Simulation summary

formula; symmetry; system; theory; remark; result
formation of SiF3(OSiH3) and H2O from SiF3(SiH3) and H2O2 in aqueous solution; -; 1 molar in pure water, molecules treated as undissociated, explicit solvent omitted; DLPNO-CCSD(T)/CBS//B3LYP-D4 plus ωB97M-V/SMD solvation; checked against only a few measurements; Gibbs energy of reaction at 25 °C -548.0 kJ/mol
amorphous In-Ga-Zn oxide (In:Ga:Zn = 2:3:1); -; Ga atom (bonded to 5 O at 1.84 to 2.08 Å), defect-free, quenched sample 2; HSE06 on r²SCAN geometries; "such values missed their lab check; a learned potential made the glass"; quadrupole coupling C_Q of ⁷¹Ga -16.6 MHz
Rh(111)/Pca2_1-Hf0.5Zr0.5O2(111)/Rh(111) junction in short circuit; -; 6 cation planes in the ordered alloy film, lattice mismatch taken up by straining the fcc rhodium, sharp-interface monodomain model, polarization relative to the cubic fluorite parent; PBEsol with a finer k-mesh on r²SCAN+rVV10 geometries; the same calculation in HSE06 missed its lab check; "electron barrier (interface that the polarization points away from) 1.79 eV; electron barrier (interface that the polarization points toward) 1.88 eV; hole barrier (interface that the polarization points away from) 2.23 eV; hole barrier (interface that the polarization points toward) 2.14 eV"
CH2NC adsorbed at the Ni-terminated (100) face of δ-Ni2Si, with axes b < a < c; -; -; optB88-vdW//rev-vdW-DF2; the same calculation in rev-vdW-DF2 missed its lab check; formation energy (against CH4(g), NH3(g) and H2(g)) 3.20 eV
aqueous conversion of [Ru(NH3)(OH)4(H2O)] (octahedral, triplet) to [Ru(NH3)(OH)4] (trigonal bipyramidal, singlet); -; H₂O(l) used to balance the equation; r²SCAN-D4/SMD//B3LYP-D4 with no outer waters; not checked against measurements; standard Gibbs energy change at 25 °C 8.8 kJ/mol
amorphous InGaZnO4; -; reaction Zn-O + H2O → Zn-OH + H-O of one molecule with one Zn-O bond, at one 2.05 Å bond picked for a low transition state, with the attacked Zn bonded to 4 O, and the leaving O to 2 Ga and 2 Zn at angles of 99°, 113° and 126° to the bond; r²SCAN+rVV10; "a learned potential made the glass; other bonds change too; rough, as the saddle's unstable mode wasn't resolved"; zero-point correction to the transition-state energy (relative to the free gas and the empty glass) 0.06 eV
amorphous In-Ga-Zn oxide (In:Ga:Zn = 2:1:1); -; "O atom (bonded to 1 In, 1 Ga and 2 Zn; to 1 In, 1 Ga and 1 Zn without the defect; 3.39 Å from the defect) at interstitial H (charge -1; as a hydroxyl; nearest metals Ga at 2.3 Å, Zn at 2.5 Å, In at 2.7 Å, In at 2.8 Å and Zn at 2.8 Å)"; r2SCAN; "such values missed their lab check; a learned potential made the glass; it may ionize in a larger cell; metals trap two of the electrons, and in HSE06 such forms are almost never as stable as charge +1; includes a lasting rearrangement of the glass"; "quadrupole coupling C_Q of ¹⁷O 3.28 MHz; field-gradient asymmetry η 0.34"
Ni at the Σ11 (113)[1-10] symmetric tilt grain boundary in fcc Rh; -; 1.19 solute atoms per nm²; r2SCAN; this method missed its lab check; segregation energy from its most stable site in bulk Rh (negative if bound) (most stable site) -0.08 eV
Ge; Fd-3m; Na interstitial at the (111) coherent twin boundary, charge q = +1, vs. its ground-state bulk site; r²SCAN (VASP); not checked against measurements; "site energy (0.0 Å from the fault's middle, beside 6 Ge) -0.543 eV; site energy (2.9 Å from the fault's middle, beside 4 Ge) -0.021 eV; site energy (3.7 Å from the fault's middle, beside 4 Ge) -0.014 eV; site energy (7.0 Å from the fault's middle, beside 4 Ge) 0.000 eV"
rs-Al0.75Sc0.25N with 4.17 cation% Ca and 4.17 cation% Zr; -; no applied stress, one SQS realization with cell contents Al32Sc12Zr2Ca2N48; r²SCAN+rVV10; -; "mean Bader charge of Al 2.52 e; mean Bader charge of Sc 1.89 e; mean Bader charge of Ca 1.36 e; mean Bader charge of Zr 2.39 e; mean Bader charge of N -2.31 e"
electron-induced dipolar dissociation of gaseous AsH2Br into H⁻ and AsHBr⁺; -; -; PBE0-D3(BJ)//ωB97X-D3(BJ); not checked against measurements; thermochemical threshold energy at 0 K 11.06 eV
one Cd atom on free-standing monolayer 1H-WSe2 with one W vacancy; -; -; r²SCAN+rVV10; "not checked against measurements; the atom falls into the opening, which then holds it; a hop in from further out wasn't calculated; leaving the opening costs more"; "barrier to pass through the sheet from where it lands (from above) 0.00 eV; barrier to pass through the sheet from where it lands (from below) 0.00 eV"
(0001)-oriented wurtzite Al0.67Sc0.33N between shorted (110)-oriented tungsten electrodes; -; 8 cation planes thick, ordered alloy with zigzag chains of the rarer cation, bcc W strained to fit the film, abrupt single-domain model, at the interface that the polarization points away from; r²SCAN+rVV10; not checked against measurements; "distance from the film's outermost cations to the electrode's first plane 2.57 Å; buckling of the electrode's first plane 0.25 Å; Bader charge of the nearer half of the electrode 3.34 e/nm²; mean Bader charge of the film's outermost N -2.01 e; greatest height of the film's N beyond its outermost cations 0.91 Å"
free-standing HfO2 slab (parent phase: polar orthorhombic Pca21, orientation: (111), cation layers: 2); -; polar axis along c, 4 × (O → 2 F) per face per 45 Å² cell, face polarity as cut; HSE06 on r²SCAN+rVV10 geometries; not checked against measurements; energy of the crystal that it was cut from relative to the bulk monoclinic (P21/c) phase 72.4 meV per cation
interstitial H in amorphous In-Ga oxide (In:Ga = 1:2); -; mean over samples; HSE06 (relaxed in HSE06) + transition-state theory with r²SCAN prefactors; "a learned potential made the glass; the activation energy is too high, to judge by measurements"; "log10 of the defect's diffusivity in cm²/s (at 100 °C, Fermi level at the conduction band minimum, with trapping at charge -1) -19.5; log10 of the defect's diffusivity in cm²/s (at 200 °C, Fermi level at the conduction band minimum, with trapping at charge -1) -15.6; log10 of the defect's diffusivity in cm²/s (at 300 °C, Fermi level at the conduction band minimum, with trapping at charge -1) -13.1; log10 of the defect's diffusivity in cm²/s (at 400 °C, Fermi level at the conduction band minimum, with trapping at charge -1) -11.4"
In-Ga-Zn oxide (amorphous, 5:1:6 metal atomic ratio); -; "Zn atom (bonded to 4 O; 2.78 Å from the defect) at an O vacancy (charge +2; the missing O was bonded to 1 In, 1 Ga and 2 Zn; nearest metals Zn at 2.0 Å, Ga at 2.1 Å, In at 2.3 Å, Zn at 2.8 Å and Zn at 3.0 Å)"; r2SCAN; "such values missed their lab check; a learned potential made the glass"; "quadrupole coupling C_Q of ⁶⁷Zn 22.3 MHz; field-gradient asymmetry η 0.62"
the reaction NbF* + H* → Nb* + HF* on Si-terminated NbSi2(10-12); -; -; rev-vdW-DF2; "this method missed its lab check; only an estimate, as no saddle converged; the top lies below the separated reactants or products"; activation barrier from the separately adsorbed reactants 2.31 eV
amorphous SiO2 with 4.1×10¹⁴ OH/cm²; -; "reaction [C5H13O2Si]* + Ru(dmbd)(CO)3 → [C5H13O2Si]Ru(dmbd)(CO)2* + CO (Ru(dmbd)(CO)3 = tricarbonyl(2,3-dimethylbutadiene)ruthenium) at a full inhibitor layer of trimethoxy(propyl)silane (bound by Si(nPr)(OMe)3 + H* → SiC5H13O2* + CH4O; 2.8 per nm²), 10 Pa gas pressure, 1.45 nm² cell"; transition-state theory on HSE06-D3(BJ)//r²SCAN+rVV10; "not checked against measurements; one patch of a glass that a learned potential made; the slab has a lower form; with estimated vibrations"; "log10 of the net rate per site in s⁻¹, ignoring competing reactions (150 °C) -22.5; log10 of the net rate per site in s⁻¹, ignoring competing reactions (250 °C) -18.8; log10 of the net rate per site in s⁻¹, ignoring competing reactions (350 °C) -16.4"
gas-phase ion-pair formation e⁻ + SiCl(NMe2) → Si(NMe2)⁺ + Cl⁻ + e⁻; -; -; CCSD(T)//ωB97X-D3(BJ); not checked against measurements; thermochemical threshold energy at 0 K 7.35 eV
MoTaN; P4/nmm; structure optimized with r2SCAN; PBEsol + Boltzmann transport with a constant relaxation time; "the same calculation in r2SCAN missed its lab check on Hall coefficients for a constant mean free path; the lattice has imaginary phonons at 295 K in one or more functionals; so anisotropic that a polycrystal's value can lie far from the mean"; "ordinary weak-field Hall coefficient at 295 K (negative if electron-like) (field along a) -1.01 ×10⁻¹⁰ m³/C; ordinary weak-field Hall coefficient at 295 K (negative if electron-like) (field along c) -1.21 ×10⁻¹⁰ m³/C; ordinary weak-field Hall coefficient at 295 K (negative if electron-like) (averaged over directions) -1.08 ×10⁻¹⁰ m³/C"
polar tetragonal (P4mm) PbTiO3(001) slab between the (001) faces of two short-circuited platinum electrodes; -; 17 cation planes thick, ending in PbO, fcc Pt strained to fit the film, abrupt single-domain model, with Sr in place of all the outermost cations at its top interface, polarized toward the top interface; LDA on r²SCAN+rVV10 geometries; "not checked against measurements; carriers spilled into the film in r2SCAN+rVV10, so barriers and fields reflect a pinned band edge, not the interface"; shift of the top interface's electron barrier from the stoichiometric interface's -0.97 eV
Mo(CO)(NO) → Mo(NO) + CO (gas phase); -; -; ωB97M-V//ωB97X-D3(BJ); "not checked against measurements; a ground state's spin is unsure; spin-contaminated"; bond dissociation energy at 0 K 0.97 eV
ferroelectric Pca2_1 Hf0.5Zr0.5O2(001) film sandwiched between Hf-terminated HfN(111) electrodes under short-circuit conditions; -; 8 cation layers, ordered alloy, rock-salt HfN strained to match the film, abrupt interfaces, single domain, polarization referenced to cubic fluorite; TASK on r²SCAN+rVV10 geometries; "the same calculation in HSE06 missed its lab check; the electrode is strained by up to 5.3%; the film became distorted at an interface"; "electron barrier (interface that the polarization points away from) 1.04 eV; electron barrier (interface that the polarization points toward) 0.65 eV; hole barrier (interface that the polarization points away from) 4.27 eV; hole barrier (interface that the polarization points toward) 4.66 eV"
amorphous Al2O3 with 7.2×10¹⁴ OH/cm²; -; reaction acetone → C3H5O* + H* (as an enolate), 10 Pa gas pressure, 1.11 nm² cell; transition-state theory on HSE06-D3(BJ)//r²SCAN+rVV10; "r2SCAN+rVV10 missed its lab check on sticking probabilities; a lower path may exist; includes a surface proton's move; one patch of a glass that a learned potential made; other bonds change too; the slab has a lower form; with estimated vibrations"; log10 of the rate constant of the reaction from the adsorbed state in s⁻¹ (250 °C) 2.5
gaseous MoOBr; -; name: bromooxomolybdenum; ωB97M-V//ωB97X-D3(BJ); not checked against measurements; "vertical ionization energy 8.35 eV; adiabatic ionization energy 8.17 eV; vertical electron affinity 1.51 eV"
wurtzite-type ZnO with magnesium substituted on 50% of the cation sites; -; (0001)-oriented film at +2% epitaxial strain, biaxial, one Zn24Mg24O48 special quasirandom structure, uniform switching through the hexagonal layered (h-BN-type) phase; HSE06 on r²SCAN+rVV10 geometries; -; calculated band gap (at the transition state) 3.87 eV
an adlayer of atomic P on Si-terminated tetragonal MoSi2(112); -; 1.24 nm² cell; RPBE//rev-vdW-DF2; "not checked against measurements; the surface itself rearranges"; mean formation energy per adsorbate (7.3 per nm², against PH3(g) and H2(g)) -0.40 eV
Mo((CH3)3CN)2(CH3NCH2)(N(CH3)2) adsorbed on Mo(110) precovered with 4.6 CN per nm²; -; 1.75 nm² cell; RPBE//rev-vdW-DF2; "the same calculation in rev-vdW-DF2 missed its lab check on clean surfaces; the layer rearranges into a higher form than its reference, and a lower one may exist"; "formation energy (against Mo(s), CH4(g), NH3(g) and H2(g)) 15.16 eV; change in adsorption energy from the clean surface (positive if weaker) 3.14 eV"
isolated GaN(11-20) slab of 10 cation planes built from the P6_3mc wurtzite phase; -; in-plane lattice constants optimized, areas taken before relaxation, unpassivated; one-shot HSE06 on r²SCAN+rVV10 orbitals and geometries; not checked against measurements; "surface energy (mean of both faces) 1.87 J/m²; energy relative to the bulk wurtzite (P63mc) phase 334.4 meV per cation"
adsorbed N2H4 on a fluorinated wz-ZnO (10-10) surface carrying 11.9 F atoms per nm²; -; intact molecule, surface coverage 0.75 nm^-2; ωB97M-V//r²SCAN+rVV10; "not checked against measurements; the surface is metastable, as it has a lower form; a bond of the surface opens"; adsorption energy (negative if bound) -1.92 eV
RuO(OH)* dissociation to RuO2* + H* over the Ru/Si-terminated CsCl-type RuSi(110) slab; -; -; rev-vdW-DF2; this method missed its lab check; activation barrier from the adsorbed reactant 1.05 eV
gas-phase reaction Al(CH3CH2CH2CH2)(CH3)2 → AlH(CH3)2 + CH3CH2CHCH2; -; -; r²SCAN-D4//PBE0-D3(BJ); "the same calculation in ωB97M-V missed its lab check on main-group barriers; the saddle lies below the separated products"; activation enthalpy at 298 K (one step) 100.9 kJ/mol